- MgY4Ga3 [P4/mmm], Cd substituting for Mg, 1-in-4 replacement: r²SCAN lattice constant a 5.101 Å, lattice constant c 7.229 Å, mean distance from the doped site to its 8 nearest neighbours 3.131 Å, change in volume per atom -0.103 %
- CaNi4Ga8 [C2/m]: N12 density of states within about 0.4 eV of the Fermi level 0.368 states/eV per atom
- MgV2O2F8, neutral vanadium vacancy in a sheet, simulation box of 26 atoms: r²SCAN (remark: doubtful) electron affinity 9.14 eV
- Y3Zn2Ga (10-10) surface [P-3m1], 8.6 Å thick: SOGGA density of states within about 0.2 eV of the Fermi level 1.077 states/eV per atom
- NbMoAs3 [Cm]: PET-OMAD-S (machine-learned potential) shear modulus (Hill average) 64.38 GPa, Young's modulus (Hill average) 162.0 GPa, highest zone-centre vibration of the computed cell 306.8 cm⁻¹, energy of mixing from Mo2As3 and Nb2As3 in the C2/m structure 2.652 meV/atom, Poisson's ratio (Hill average) 0.258, longitudinal speed of sound in a polycrystal 5.042 km/s
- Cu2ZnGeSe4 [C2]: HSEsol theoretical band gap 0.95 eV; vs experiment: Cu2ZnGeSe4 (tetragonal): band gap = 1.63 eV
- AuPS2 [Pm], nanosheet, number of layers: 1: r2SCAN+D3(BJ) (remark: doubtful) electron affinity 3.91 eV
- Ta2Nb5Co6 (10-11) surface [R-3m], 12.6 Å thick: SG4 (remark: doubtful: it includes the strain energy of another functional's geometry) surface energy 3.22 J/m2
- Ca6IrAg5 [C2/m], Pt substituting for Ag (next to 8 Ca), 1-in-15 replacement: LDA (remark: doubtful: it includes the strain energy of another functional's geometry) substitution energy -1.28 eV
- PtIn5 [P21/m], (100) surface, 12.5 Å film: BEEF-vdW work function 4.27 eV
- A15 Ta3Pt, neutral Ta vacancy, simulation box of 32 atoms: r²SCAN density of states within about 0.4 eV of the Fermi level 0.785 states/eV per atom
- Fe2Pd8Ag [C2/m]: r²SCAN (remark: without LO-TO splitting) highest zone-center phonon frequency 216 cm-1